Calculated properties

La2AuCuGe2 [P3m1] by DFT-r2SCAN (remark: doubtful) → Drude plasma energy ħω_p along the c axis 0.755 eV, c-axis resistivity–mean free path product 236.7 10⁻¹⁶ Ω m²
HfAlSi [Fdd2] by DFT-HSE06 → mean atomic volume 17 Å³ per atom
SrO [P63/mmc], input structure in space group P63/mmc by r²SCAN+D3(BJ) → ΔE relative to the B1 phase 104.6 meV/atom
Zn5S2SeTe2 [Cm] by DFT-r2SCAN → a-axis lattice constant 13.47 Å, b-axis lattice constant 4.064 Å, length of lattice vector c 9.916 Å, crystal density 5.117 g/cm^3, average nearest-neighbor distance 2.412 Å, conventional-cell β 119.9 deg
CsRbLiRhBr6 [P3m1], +3% biaxial strain in the (11-20) plane by DFT-PBEsol (remark: without LO-TO splitting) → highest phonon wavenumber at q = 0 (without LO–TO splitting) 273 1/cm
ordered In0.25Al0.75N [P3m1], +2% uniaxial strain parallel to [0001] by PET-MAD-S 1.6 (machine-learned potential) → mean atomic volume 12 Å³ per atom
BeZnCd4Se6 [Cm], constrained to the BeZnCd4S6 lattice by DFT-PBEsol (remark: without LO-TO splitting) → highest phonon wavenumber at q = 0 (without LO–TO splitting) 587 1/cm
MgBiO3 [R-3] by DFT-PBEsol (remark: without LO-TO splitting) → highest phonon wavenumber at q = 0 (without LO–TO splitting) 551 1/cm